At the r2SCAN+rVV10 level, HfCp(NMe2)3 adsorbed on bare β-Si3N4(0001) (0.67 intact molecules per nm²) (remark: not checked against measurements; partly dissociated, with a bond stretched by over 18%; the surface is metastable, as it has a lower form; at best metastable, as a reacted form is lower in r2SCAN+rVV10) shows an adsorption energy E$_{ads}$ (negative = exothermic) of -5.89 eV. At the PBEsol on HSE06 geometries level, the C-Cl pair (CSi–ClC) in 4H-carborundum (P6$_{3}$mc) (4H polytype, charge 0, spin 1/2, on the hexagonal site of C and the quasi-cubic site of Si, about Cs symmetry, nucleus: Si with 4 C at 1.88 to 1.89 Å, 2.65 Å from the atom with the most spin) shows an atomic spin population (Voronoi partitioning) of 0.051 electrons. According to PBEsol ΔSCF on r2SCAN+rVV10 geometries, a C atom (bonded to 2 H, N and C; one of 6 alike) of intact adsorbed Al(NEt2)3 on low-cristobalite SiO$_{2}$ (101) facet terminated by single silanols at 4.9/nm² (areal coverage of 0.61 per square nanometer) (remark: not checked against measurements; at best metastable, as a reacted form is lower) has a core-level C 1s binding-energy shift (relative to C bonded to 2 H, N and C in gaseous Al(NEt2)3) of -0.08 eV. At the RPBE level, N on S's site next to O on S's site in 2H-MoS2 (P63/mmc) (2H polytype, at the measured lattice, charge -1, C3v symmetry) shows an average distance between the defect N atom and 3 neighboring Mo atoms of 2.030 Å and an average distance between the defect O atom and 3 neighboring Mo atoms of 2.094 Å. According to DFT-HSE06, the Ti-Li pair (Ti$_{Hf}$–Li$_{i}$) in m-hafnium(IV) oxide (charge 0, spin 1/2, about C1 symmetry, nucleus: Ti with 7 O at 2.02 to 2.41 Å and 1 Li at 2.31 Å, part of the defect and with the most spin) has an atomic spin population (Voronoi partitioning) of 0.877 electrons, a spin-up minus spin-down s occupation in the atom's PAW sphere of 0.006 electrons, a spin-up minus spin-down p occupation in the atom's PAW sphere of 0.008 electrons and a N$_{d}$↑ − N$_{d}$↓ in the atom's PAW sphere of 0.860 electrons. At the r2SCAN on HSE06 geometries level, Mn at the Si position (MnSi) in sinoite (disilicon dinitride oxide) (charge -2, spin 5/2, about C1 symmetry, nucleus: Si with 1 O at 1.56 Å and 3 N at 1.75 Å, 3.13 Å from the atom with the most spin) shows an atomic spin population (Voronoi partitioning) of 0.013 electrons. According to DFT-HSE06, interstitial hydrogen near the Si$_{3}$N$_{4}$/Si(111) heterointerface (bonded to 2 Si (charge +1) or 1 Si (charge -1), 4.1 Å into Si from interface 2) (remark: one site in one model; its depth differs with its charge; this method missed its lab check; includes rebonding) has a vertical trap level E$_{T}$ − E$_{V}$(Si) for charge -1 → 0 of 0.36 eV, an E$_{relax}$ after vertical transition (-1 → 0) of 0.60 eV and a configuration-coordinate difference ΔQ between the 0 and -1 charge states of 5.2 amu^½ Å. According to ωB97M-V/SMD//B3LYP-D4, the second intermediate in the aqueous oxidation of the Si-Si bond of Si(SiH3)F2-SiH3 (a cluster model of silicon) by H2O2 (1 further explicit water, etchant at 1 mol/L, multistep oxidation; at this point: adduct) has a bond order (Wiberg) of the Si–Si linkage to the departing fragment of 0.91, a partial charge on the central Si from IAO population analysis of 1.20 e, an IAO-derived partial atomic charge on the Si being displaced of 0.29 e and a bond order (Wiberg) of the new Si–O linkage of 0.50. At the RPBE//rev-vdW-DF2 level, the reaction Rh(cod)(Cp)* + O* → Rh(cyclo[CH2CH2CHCHCH2CHCHCH])(Cp)* + OH* on Rh(211) precovered with 7.9 O per nm² (1.78 nm² cell, cod: 1,5-cyclooctadiene) (remark: the surface itself rearranges; the layer rearranges into a higher form than its reference, and a lower one may exist; an adsorbate's ring lies on the surface, and has nearly left its metal; the barrier may be too high, as the path starts above the reactants' lowest state; the top lies below the separated reactants or products) shows an activation barrier with respect to the separately adsorbed reactants of -1.16 eV. According to transition-state theory on r2SCAN+rVV10 with PBEsol's prefactor, a single Pd atom adsorbed at an A-type, square-microfaceted step of Ti(0001) (remark: this method missed its lab check on barriers) has a step-edge diffusion hop rate per path along the lower side of the step at 25 °C of 1.9e+07 s⁻¹, a step-edge diffusion hop rate per path along the lower side of the step at 100 °C of 2e+08 s⁻¹, a step-edge diffusion hop rate per path along the lower side of the step at 250 °C of 2.9e+09 s⁻¹ and a step-edge diffusion hop rate per path along the lower side of the step at 400 °C of 1.3e+10 s⁻¹. At the DFT-r2SCAN level, the C_i-F_Mo defect pair (F off-center) in molybdenum (Mo) (Im-3m) (108-site supercell, C–F distance 2.51 Å, no shared host neighbors, C coordinated by 5 Mo and F by 5 Mo) shows a distance of the fluorine atom from its nominal lattice position of 1.17 Å. At the DD-PBE0 on HSE06 geometries level, Ag at the Al position (AgAl) in wurtzite aluminium nitride (charge +1, spin 3/2, about C3v symmetry, nucleus: Ag with 4 N at 2.12 to 2.13 Å, part of the defect and with the most spin) (remark: transition-metal guests' couplings missed their lab check; the orbital term is left out, and may be large) shows an anisotropic ¹⁰⁷Ag hyperfine constant b (A$_{∥}$ = a + 2b) of 0.59 MHz. At the ωB97M-V//ωB97X-D3(BJ) level, the gas-phase dissociation VCp(OH)⁺ → VCp⁺ + OH (remark: not checked against measurements) shows a ΔE of dissociation at 0 K of 4.10 eV. At the HISS level, interstitial O near the interface of amorphous Al2O3 on amorphous InGa3Zn2O8 (6.9 Å into the amorphous InGa3Zn2O8 from interface 2, bonded to 2 O at charge +2, bonded to 1 Ga + 2 In at charge -2) (remark: one site in one model; the same calculation in HSE06 missed its lab check) shows an E$_{t}$ − E$_{v}$ (+2/+1), a-InGa$_{3}$Zn$_{2}$O$_{8}$ of 1.62 eV and an E$_{t}$ − E$_{v}$ (+1/0), a-InGa$_{3}$Zn$_{2}$O$_{8}$ of 1.94 eV. According to rev-vdW-DF2, the band of the Si-H stretch of SiH2 bonded to N and O (the higher in wavenumber of 2 such; one mode per cell) at the reacting site before the step O-SiH2(NHtBu)* + H2O → O-SiH2(OH)* + tBuNH2 (earlier: SiH2(NHtBu)2 binds at O-H and loses NHtBu as tBuNH2) on amorphous InGaZnO4 with 6.9 OH per nm² (1.2 nm² cell) (remark: one small patch, and a learned potential made the glass) has an avg. bond length (stretching bonds) of 1.487 Å. According to DFT-PBEsol, the band of the Ge-H stretch of GeH bonded to three Ge (4 modes per cell) at the reacting site before the step S-H* + HfCl4 → S-HfCl3* + HCl on Ge(100)-(2×1) surface made up of H–Ge–Ge–SH dimers with all SH groups on one side of the row (A$_{cell}$ = 1.3 nm²) (remark: not checked against measurements) has an IR intensity per cell from the dynamic dipole normal to the surface of 33 km/mol. According to optB86b-vdW on r2SCAN geometries, vacancy-mediated Ta diffusion in Mo-Al compound Mo$_{3}$Al (Pm-3n) (substitutional on the Mo site, paired with V_Mo) (remark: not checked against measurements) has a solute–vacancy binding enthalpy at 0 K (positive when the pair is bound) of 0.17 eV. According to detailed balance with unit sticking on rev-vdW-DF2, vtms adsorbed on Al/Cu-terminated θ-CuAl2(101) (vtms: vinyltrimethylsilane, SiC5H12) (remark: this method missed its lab check on binding energies) has a log10 k$_{des}$(200 °C) in s⁻¹ of 8.9, a log10 k$_{des}$(300 °C) in s⁻¹ of 10.5 and a log10 k$_{des}$(400 °C) in s⁻¹ of 11.5. According to r2SCAN+rVV10//rev-vdW-DF2, the reaction HCOOH* → COOH* + H* on Ru(0001) precovered with 11.8 F per nm² (1.02 nm² cell) (remark: the same calculation in rev-vdW-DF2 missed its lab check on clean surfaces' barriers; any barrier to entering the layer is left out) has a transition-state energy referenced to the vapour-phase reactant of 0.00 eV. At the DFT-HSE06 level, the Li-P pair (LiGa–PN) in wurtzite gallium mononitride (lowest-energy structure taken separately for each charge) (remark: not checked against measurements) shows a charge-state transition level (1-/2-) referenced to the VBM of 1.97 eV, a d(E$_{T}$ − E$_{V}$)/dp, -1/-2 level of 13 meV/GPa and a pressure coefficient of the (-1/-2) transition level relative to the conduction band, as depth below the CBM of 26 meV/GPa. At the HISS level, interstitial H in Cu2O (Pn-3m) (net spin 1 μB at charge 0 and 0 μB at charge -1, in a metastable form at charge -1) (remark: such barriers missed their lab check, and real ones can be far lower) shows a classical electron-capture energy barrier from the crossing of the configuration-coordinate curves, initial charge 0 of 0.72 eV and a Marcus barrier for electron capture in charge state 0 of 0.51 eV. According to DFT-HSE06, V_O near the interface of orthorhombic HfO$_{2}$ with its (100) face on amorphous SiO$_{2}$ (z = 4.4 Å into a-SiO$_{2}$ (z = 0 at interface 1), bonding neighbors: 2 Si) (remark: one site in one model; a metastable level; this method missed its lab check; includes rebonding) has a configuration-coordinate difference ΔQ between the +1 and 0 charge states of 15.5 amu^½ Å. According to DFT-r2SCAN, diffusion of the interstitial H along the coincidence interface of NiAl(110) with O-terminated α-quartz SiO2(0001) (commensurate 15:8 interface supercell, rotated 30°, SiO$_{2}$ strained 2.9%/0.8%) (remark: this method missed its lab check; an idealized interface; some host atoms leave their sites in the lowest form) has an activation energy for migration along [1-10] of 1.31 eV, a minimum migration barrier over directions, relative to the bulk value of 0.25 eV and a migration barrier in the easiest direction minus the bulk's, plus the segregation energy of -1.28 eV. According to r2SCAN+rVV10, the band of the skeletal bend at C bonded to two C and O (mixed with the rock of CH3 bonded to C; antisymmetric Ir-O stretch of O bonded to C and Ir; the 2nd highest in wavenumber of 4 such; 6 modes per cell) at the reacting site after the step Si-H* + Ir(acac)3 → Si-Ir(acac)2* + Hacac on H–Si(100)(2×1) with one Si–H bond per dimer atom (A$_{cell}$ = 1.2 nm²) (remark: the product may have lower forms) has a band composition (share of the assigned motion) of 50 %. At the ωB97M-V/SMD//B3LYP-D4 level, the reaction HCl + Sn(OH)(OSnOH) → SnCl(OH) + Sn(OH)$_{2}$ in aqueous solution (in pure water, 1 M undissociated molecules, continuum solvation only) (remark: checked against only a few measurements) shows a G(products) − G(reactants) at 25 °C of -80.0 kJ mol⁻¹ and a change in electronic energy on reaction of -73.5 kJ mol⁻¹. According to HSE06 on r2SCAN geometries, an O atom (bonded to 2 In and 1 Ga; 2.55 Å from the defect) at an O vacancy holding one H (charge +1; as H on metal; the missing O was bonded to 1 In and 2 Ga; nearest metals Ga at 1.7 Å, In at 2.1 Å, Ga at 2.3 Å, Ga at 3.2 Å and Ga at 3.4 Å) in indium gallium oxide (amorphous, 1 In per 5 Ga) (remark: such values missed their lab check; a learned potential made the glass) has a C_Q (e²qQ/h) of ¹⁷O of 3.97 MHz. According to DFT-r2SCAN, N at the Σ5 CSL twist boundary on the (001) plane of fcc Ir (interstitial solute, 1.35×10¹⁴ atoms/cm²) has a shortest N–Ir interatomic distance of 1.93 Å, a Bader charge on the nitrogen solute of -0.91 e and a normal expansion relative to the clean grain boundary of 0.05 Å. According to DFT-HSE06, Sb on Si's site with added H near the interface of nitrided SiO2 on the polar faces of 4H-SiC (3.1 Å inside 4H-SiC at interface 1 with nitrided SiO$_{2}$ (Si face, (0001))) (remark: one site in one model; its depth differs with its charge) has a total spin magnetic moment (q = +2) of 0.00 μB. According to ωB97M-V/SMD//B3LYP-D4 with no outer waters, the aqueous conversion of [V(C2H5NO2)(OH)(H2O)4]²⁺ (octahedral, triplet, ligand bound by 1 carboxyl O, protonated at amine N) to [V(C2H5NO2)(OH)(H2O)3]²⁺ (octahedral, triplet, ligand bound by 2 carboxyl O, protonated at amine N) (balanced by liquid water; ligand, in any protonation state: glycinate) (remark: not checked against measurements) has a ΔG°(25 °C) of 12.6 kJ mol⁻¹. At the HSE06 on r2SCAN geometries level, an O atom (neighbours In at 2.13 Å (which has 6 O), In at 2.18 Å (5 O), In at 2.19 Å (6 O), In at 2.23 Å (4 O); 2.61 Å from the defect) at an O vacancy with one H 3.1 Å away (charge 0; as H on metal; the missing O was bonded to 3 In and 1 Zn; the metals nearest to the vacant site are In at 1.8 Å, In at 2.2 Å, In at 2.2 Å, In at 3.4 Å and In at 3.5 Å) in indium zinc oxide (amorphous, 2 In per 1 Zn) (remark: a learned potential made the glass; the structure isn't a minimum in HSE06; this form is never the stable one in HSE06) shows a s-like net spin within the atom's PAW radius of 0.003 electrons and an on-site p spin magnetisation within the PAW radius of 0.044 electrons. According to DFT-r2SCAN, a Ga atom (with a share of the trapped electrons; neighbours O at 1.87, 1.88 and 1.95 Å; nearest metal Zn at 2.39 Å; 1.68 Å from the defect) at an O vacancy (charge 0; the missing O was bonded to 2 Ga and 1 Zn; nearest metals Ga at 1.7 Å, Zn at 1.9 Å, Ga at 2.9 Å, Ga at 3.0 Å and Ga at 3.6 Å) in amorphous Ga-Zn oxide (Ga:Zn = 1:1) (remark: not checked against measurements; a learned potential made the glass; includes a lasting rearrangement of the glass; with the core hole its sign may differ) has a Ga 1s XPS binding energy shift (initial-state approximation) referenced to the mean of all Ga sites in the defect-free film of -0.01 eV and an initial-state ΔBE(Ga 1s) vs. the same atom without the defect of -0.06 eV. According to r2SCAN with HSE06 band edges, interstitial Pt in ferroelectric LiTaO3 (R3c) (remark: a lower state may be missing; such peaks were too low in GaN) has a peak photon energy emitted if hole capture by the 0 charge state is radiative of 1.67 eV.